Calculated properties

monoclinic Ca3Al2As4 (C2/c) by r2SCAN+SOC => intrinsic electrical conductivity in the most conductive direction divided by the relaxation time at 900 K 0.0016 ×10¹⁸ per Ω m s, undoped electrical conductivity normalised by relaxation time τ (second principal axis, 900 K) 0.00072 ×10¹⁸ per Ω m s, relaxation-time-normalized conductivity at 900 K (undoped, third-highest principal value) 0.00059 ×10¹⁸ per Ω m s
trigonal Ba3CaBi2O9 (P-3m1) by r2SCAN+SOC (remark: The undoped crystal's own electrons and holes change the coefficient by 10 μV/K or more up to 10¹⁹ per cm³ at 600 K and up to 10²⁰ at 900 K, and the second set's often at heavier doping and lower temperature too. Those values, of which some even have their sign reversed, hang on the gap, and on giving electrons and holes the same relaxation time. r2SCAN usually makes a gap too narrow. HSE06 gives these bands a gap of 1.38 eV) => ratio of a-axis electrical conductivity to relaxation time at 300 K without doping 0.00013 ×10¹⁸ per Ω m s, ratio of a-axis electrical conductivity to relaxation time at 600 K without doping 0.070 ×10¹⁸ per Ω m s, ratio of a-axis electrical conductivity to relaxation time at 900 K without doping 0.69 ×10¹⁸ per Ω m s, ratio of c-axis electrical conductivity to relaxation time at 300 K without doping 0.00010 ×10¹⁸ per Ω m s, ratio of c-axis electrical conductivity to relaxation time at 600 K without doping 0.054 ×10¹⁸ per Ω m s, ratio of c-axis electrical conductivity to relaxation time at 900 K without doping 0.50 ×10¹⁸ per Ω m s